Calculated properties

freestanding (111)-oriented HfO2 thin film 6 cation layers thick, cut from the ferroelectric orthorhombic Pca2_1 phase, polar axis c, with 1 × (OH⁻ added on the positive face and H⁺ added on the negative face), doped with 1 Si for Hf per 45 Å² cell, dopants in the middle layers by r²SCAN+rVV10 (remark: not checked against measurements) => E_sol (α-cristobalite in, m-HfO2 out) 2.210 eV per Si
freestanding ZrO2 membrane with (111) faces and 6 cation layers, derived from the monoclinic P21/c polymorph, bare, Si_Zr doping, 1 per 49 Å² cell, dopants in the middle of the film by LDA on r²SCAN+rVV10 geometries (remark: not checked against measurements) => E_sol (α-cristobalite in, m-ZrO2 out) 2.054 eV per Si, size of the change in the vacuum-level discontinuity caused by doping 0.37 eV
a free-standing (101) film of 6 cation layers cut from tetragonal (P42/nmc) Hf0.5Zr0.5O2, indexed on a 3.6 × 3.6 × 5.2 Å cell, Hf and Zr in alternate planes, bare, doped with 1 Si for Hf per 45 Å² cell, dopants in the outermost cation layer by one-shot HSE06 on r²SCAN+rVV10 orbitals and geometries (remark: not checked against measurements; the doped film is only metastable) => E_sol (α-cristobalite in, m-HfO2 out) 0.494 eV per Si